DFT results

single Sr atom on free-standing monolayer 1H-MoSe₂ with a V_MoSe3 vacancy complex (one Mo and three neighbouring Se, cut from the upper face), adsorbed from above; r²SCAN+rVV10 (remark: this method missed its lab check); signed height from the midplane of the layer, positive above: 2.64 Å
glassy ZrSiO₄, reaction Si-O + NH3 → Si-NH2 + H-O of one molecule with one Si-O bond, at one 1.64 Å bond between the attacked Si (bonded to 4 O) and the leaving O (bonded to 1 Si and 2 Zr, at 100° and 137° to the bond), selected for its low transition state; transition-state theory on r²SCAN+rVV10 (remark: not checked against measurements; a learned potential made the glass; other bonds change too; includes the molecule's move from another atom, where it may react more easily; no tunnelling or back reaction); log10 of the attempt frequency in s⁻¹ at 25 °C, including the zero-point energy factor: 14.4; log10 of the attempt frequency in s⁻¹ at 400 °C, including the zero-point energy factor: 13.2; log10 of the attempt frequency in s⁻¹ at 900 °C, including the zero-point energy factor: 12.8
dinickel silicide (space group Pnma), Nb in solid solution, rich limits from the elemental reference phases or the onset of spontaneous vacancy formation, neglecting secondary compound phases; optB86b-vdW on r²SCAN geometries (remark: not checked against measurements; the whole cell distorts, so it may depend on the cell's size; this route is in doubt); equilibrium activation energy for diffusion by the interstitial mechanism, relative to its most stable site (Ni-rich limit): 4.86 eV; equilibrium activation energy for diffusion by the interstitial mechanism, relative to its most stable site (Si-rich limit): 4.90 eV
an extra Cl atom in amorphous Ti42Si8N50, mean over cells, most stable site half filled in equilibrium with ideal Cl2 gas; PBEsol on rescaled r²SCAN geometries (remark: not checked against measurements; a most stable site has a host atom moved to another place, and a lower one may have been missed; the glass itself settled at a site, which makes this unsure; a site's energy may be too low, if the glass itself settled; a learned potential made the glass); decadic logarithm of the 25 °C gas pressure in bars: -62.3; decadic logarithm of the 100 °C gas pressure in bars: -47.9; decadic logarithm of the 400 °C gas pressure in bars: -22.6
bixbyite In2O3 (space group Ia-3), Ru on In's site, charge +1, spin 1, on the In site with 6 O at a mean 2.18 Å, about Ci symmetry, nucleus: In with 6 O at 2.13 to 2.25 Å, 3.35 Å from the atom with the most spin, mean of 2 alike; PBEsol on HSE06 geometries (remark: the isotropic part lacks core polarization); A_iso(¹¹⁵In): -26.7 MHz; ¹¹⁵In dipolar hyperfine coupling T (A∥ = A_iso + 2T): 0.54 MHz
orthorhombic antipolar HfO₂ (space group No. 61, Pbca) containing magnesium on 6.25% and molybdenum on 6.25% of its cation sites, zero stress, one Hf₂₈Mg₂Mo₂O₆₄ special quasirandom structure (SQS); DFT-PBEsol (remark: not checked against measurements); relative energy (polar Pca2_1 phase = 0): -9.1 meV per formula unit
a regular Ge-Ge bond with added F near the interface of nitrided GeO2 on Ge(001), 1.1 Å into the Ge from interface 2; DFT-r2SCAN (remark: one site in one model; the passivant doesn't stay bonded at the defect; not checked against measurements); E_bind (isolated F atom reference, EF = E_CBM(Ge), > 0 if bound): 3.47 eV
hydroxylated monoclinic HfO₂(001) slab carrying 7.6 bridging OH groups per square nanometer, band of the Mo-O stretch of O bonded to Hf and Mo (one mode per cell) at the reacting site after the step O-H* + MoO2Cl2 → O-MoO2Cl* + HCl, 1.1 nm² supercell; DFT-PBEsol (remark: not checked against measurements; the product may have lower forms); infrared intensity per cell for polarization perpendicular to the surface: 24 km/mol